Simulation summary

| Compound | Symmetry | Case | Theory | Remark | Result |
|---|---|---|---|---|---|
| pseudomorphic Si₀.₅Ge₀.₅ layer on the Si(001) substrate | - | Si atom (bonded to 2 Si at 2.36 to 2.49 Å and 1 Ge at 2.40 Å; 2.0 Å from the defect's centre; 2.1 Å into the Si0.5Ge0.5 from the interface) at a Ge vacancy (charge 0; 3.5 Å into the Si0.5Ge0.5 from the interface) in a stack | HSE06 ΔSCF | atoms' shifts narrowly missed their lab check; one small model of the interface; the frozen core made Si's shifts 12% too large in test molecules | Si 2p binding energy shift referenced to the average in the interior of defect-free Si₀.₅Ge₀.₅ 0.10 eV |
| HfO₂(001) (monoclinic, hydroxylated, bridging OH at 7.6 nm⁻²) | - | surface Hf atom (bonded to 6 O, and to Cl of the adsorbate; 1.2 Å below the adsorbate-free surface's top heavy atom) beside intact adsorbed Cl2, adsorption density 0.95 nm⁻² | r2SCAN on r2SCAN+rVV10 geometries | - | Q_Bader of Hf (ground state) 2.62 e; net Bader charge of the core-ionized hafnium atom, core-hole charge included 2.75 e |
| diniobium nitride | P3̄1m | Sn in solid solution, rich limits from the elemental reference phases or the onset of spontaneous vacancy formation, neglecting secondary compound phases | RPBE on r2SCAN geometries | not checked against measurements; a lower, disordered structure isn't counted; this route is in doubt | Q_int (equilibrium, Nb-rich, from the most stable site) 5.92 eV; Q_int (equilibrium, N-rich, from the most stable site) 7.13 eV |
| aluminum nitride | P6₃mc | (101̄0) cleavage through a layer of substitutional Fe on Al sites, wurtzite, 1.62 Fe atoms/nm² (1 per 4 primitive surface cells), charge-neutral supercell, cleaved across an interlayer spacing of 1.79 Å, both faces terminated by Al and N | DFT-r2SCAN | - | maximum local magnetic moment at a rigid opening of 0.25 Å 3.90 Bohr magnetons; maximum local magnetic moment at a rigid opening of 0.45 Å 3.90 Bohr magnetons; maximum local magnetic moment at a rigid opening of 0.65 Å 3.89 Bohr magnetons; maximum local magnetic moment at a rigid opening of 0.9 Å 3.87 Bohr magnetons; maximum local magnetic moment at a rigid opening of 1.4 Å 3.84 Bohr magnetons; maximum local magnetic moment at a rigid opening of 2.2 Å 3.80 Bohr magnetons |